Computed values

Calculations on Mg in solid solution in Nb$_2$N [P-31m, trigonal] (chemical potentials bounded by the elemental phases or spontaneous vacancy formation, competing compounds not considered) with RPBE on r2SCAN geometries (remark: the same calculation in r2SCAN missed its lab check) yield a Nb-rich equilibrium activation enthalpy of diffusion via V_Nb, with its most stable site as the zero of energy of 5.70 eV and an activation energy for Nb-vacancy-mediated diffusion at equilibrium under N-rich conditions, referenced to the most stable site of 4.48 eV.
With optB86b-vdW on r2SCAN geometries, we obtain for Cd in solid solution in Nb$_4$N$_3$ [I4/mmm, tetragonal] (chemical potentials bounded by the elemental phases or spontaneous vacancy formation, competing compounds not considered) (remark: the same calculation in r2SCAN missed its lab check) a Nb-rich equilibrium activation enthalpy of diffusion via V_Nb, with its most stable site as the zero of energy of 5.25 eV and an activation energy for Nb-vacancy-mediated diffusion at equilibrium under N-rich conditions, referenced to the most stable site of 3.24 eV.
With optB86b-vdW on r2SCAN geometries, we obtain for dissolved Y in NbN [P-6m2] (rich limits set by the pure elements or spontaneous vacancies, ignoring other compounds) (remark: the same calculation in r2SCAN missed its lab check) a Nb-rich equilibrium activation enthalpy of diffusion via V_Nb, with its most stable site as the zero of energy of 6.09 eV and an activation energy for Nb-vacancy-mediated diffusion at equilibrium under N-rich conditions, referenced to the most stable site of 3.42 eV.
With DFT (r2SCAN), we obtain for Re in solid solution in NbC [Fm-3m, cubic] (chemical potentials bounded by the elemental phases or spontaneous vacancy formation, competing compounds not considered) (remark: this method missed its lab check; this route is in doubt) a Nb-rich equilibrium activation enthalpy of diffusion via V_Nb, with its most stable site as the zero of energy of 7.16 eV and an activation energy for Nb-vacancy-mediated diffusion at equilibrium under C-rich conditions, referenced to the most stable site of 7.10 eV.